DFT results

- MoPAs [C2/m], neutral As vacancy, 36-atom cell: r²SCAN-L density of states within about 0.4 eV of the Fermi level 0.414 states/eV per atom
- PdAuAg [C2]: optB88-vdW (remark: doubtful: it includes the strain energy of another functional's geometry) energy of formation -0.1 eV per atom
- monoclinic Zn2CaNa2O4 [C2/m], substitutional gold impurity at the zinc site, substitution level 1/6: DFT-PBEsol net spin moment of the cell 1 μB, largest spin moment on one atom 0.123 μB
- YRh2GaSi [P4/nmm]: DFT-r2SCAN lattice constant a 4.083 Å, lattice constant c 10.15 Å
- Pt2SnBi [Pmmn]: DFT-PBEsol lowest optical phonon at the zone centre (negative if imaginary) 45.34 cm⁻¹
- rhombohedral ordered InTe0.4Se0.4S0.2 [R3m], (11-20) face, 6.2 Å thick layer: DFT-HSE06 work function 4.5 eV
- orthorhombic ordered MgGa2Sn0.5Ge0.5N4 [Amm2]: DD-RSH-CAM onset of strong absorption (10 per μm) 4.046 eV, reflectance at 589 nm 15.53 %, refractive index at 589 nm 2.301, extinction coefficient at 589 nm 0.000, refractive index at 193 nm 2.700, extinction coefficient at 193 nm 0.611
- SnPt3S4Se4 [P-3m1], neutral S-on-Se antisite (next to 3 Pt), 36-atom cell: rev-vdW-DF2 calculated widest gap near the Fermi level 0.502 eV, calculated gap between filled and empty levels 0.502 eV
- In3GaAl2N6 [R3], Si substituting for Ga, 1 in 4: rev-vdW-DF2 (remark: doubtful: it includes the strain energy of another functional's geometry) substitution energy -0.3 eV
- cubic TcRb2Cl6 [Fm-3m], neutral rubidium vacancy, 36 atoms per supercell: HLE17 density of states within about 0.4 eV of the Fermi level 0.923 states/eV per atom
- orthorhombic Y4S3O4 [Amm2], neutral yttrium vacancy (site 2 of 3), 33 atoms per supercell: DFT-PBEsol net spin moment of the cell 1 μB, largest spin moment on one atom 0.149 μB
- cubic AlRhRuTi [F-43m]: WC calculated band gap 0.0 eV
- monoclinic BiSn2SbS5 [Cm]: PET-OMAD-S+D3(BJ) (machine-learned potential) volume 24 Å³ per atom
- monoclinic PdPb2Cl6 [P2_1/c], substitutional bromine impurity at the chlorine site (site 3 of 3), Br doping level: 8.33%: evGW0@r²SCAN calculated widest gap near the Fermi level 3.708 eV, calculated gap between filled and empty levels 3.708 eV
- PtSn2S5Se, neutral tin vacancy (next to 5 S and 1 Se) in a sheet, 27 atoms per supercell: DFT (LDA) ionization potential 6.4 eV
- tetragonal Al5FeHf [P4/mmm], substitutional cobalt impurity at the iron site, substitution level 1/4: rev-vdW-DF2 (remark: doubtful: it includes the strain energy of another functional's geometry) substitution energy -0.4 eV
- orthorhombic K2Te3 [Pnma], substitutional sodium impurity at the potassium site, substitution level 1/24: DFT-HSE06 lattice constant a 16.10 Å, lattice constant b 10.22 Å, lattice constant c 4.729 Å, mean distance from the doped site to its 8 nearest neighbours 3.620 Å, change in volume per atom -0.656 %
- trigonal Ni8Co3Fe [P-31m], (10-10) face, 3.7 Å thick layer: DFT-HSE06 (remark: doubtful: the cells may be in different spin or electronic states, so their differences needn't come from the stated change) net moment 1.4 μB per atom
- cubic Co7Hf4Ge6 [Im-3m], substitutional nickel impurity at the cobalt site (6-fold site), Ni doping level: 14.3%: DFT-PBEsol density of states within about 0.4 eV of the Fermi level 0.581 states/eV per atom
- tetragonal BiFeBa2O6 [I4/mmm], neutral hydrogen interstitial defect, 30 atoms per supercell: DFT-r2SCAN (remark: not the ground state) largest shift of a host atom 0.381 Å
- LiNbO3-type TiZnO3, substitutional lead impurity at the titanium site, substitution level 1/8: SG4 calculated widest gap near the Fermi level 2.093 eV, calculated gap between filled and empty levels 2.093 eV [experiment: undoped TiZnO3 (R-3): band gap 3.1 eV]
- orthorhombic Al12WNb2Ti [Cmm2], neutral niobium vacancy (site 1 of 2), 48-atom supercell, referenced to the pure elements: r²SCAN-L (remark: doubtful: it includes the strain energy of another functional's geometry) defect formation energy 2.6 eV
- monoclinic BiRuO4 [P2_1/c]: DFT-PBEsol volume 12 Å³ per atom
- rhombohedral TaBiBa2O6 [R-3], substitutional potassium impurity at the bismuth site, substitution level 1/4: DFT-r2SCAN lattice constant a 6.077 Å, lattice constant c 14.79 Å, mean distance from the doped site to its 6 nearest neighbours 2.469 Å, change in volume per atom -0.528 %
- Heusler GaNi2Zr, (110) face, 6.4 Å thick layer: DFT-PBEsol surface energy 1.8 J/m²
- Sr2CoTaO6 [Fm-3m], Rb substituting for Sr, 1 in 8: DFT-r2SCAN (remark: doubtful: the cells may be in different spin or electronic states, so their differences needn't come from the stated change) lattice constant a 7.915 Å, mean distance from the doped site to its 12 nearest neighbours 2.879 Å, change in volume per atom 5.881 %
- Cd2STe [P3m1]: DFT-HSE06 calculated widest gap near the Fermi level 0.864 eV, calculated gap between filled and empty levels 0.864 eV
- orthorhombic MoCrNb [Imma]: PET-OMat-S (machine-learned potential) transverse speed of sound in a polycrystal 2.388 km/s, elastic Debye temperature 321.5 K
- hexagonal AlAg3 [P-6m2], (11-20) face, 8.7 Å thick layer: AM05 density of states within about 0.2 eV of the Fermi level 0.332 states/eV per atom
- hexagonal AlNiGd [P-62m], (10-10) face, 17.7 Å thick layer: DFT-HSE06 work function 2.9 eV
- rhombohedral ordered Cd0.6Zn0.4Se0.8Te0.2 [R3m], neutral zinc vacancy (next to 3 Se and 1 Te), 40-atom supercell, referenced to the pure elements: DFT-PBEsol (remark: doubtful) defect formation energy 2.1 eV
- triclinic Pd13Si2 [P-1]: MACE-MPA-0 (machine-learned potential) shear modulus (Hill average) 33.22 GPa, Young's modulus (Hill average) 92.85 GPa, Poisson's ratio (Hill average) 0.397, longitudinal speed of sound in a polycrystal 4.297 km/s, transverse speed of sound in a polycrystal 1.773 km/s, elastic Debye temperature 241.8 K